Formula	Space group	Method	Energy of formation [eV/atom]
MgCo6Ge6	P6/mmm	PBEsol	-0.18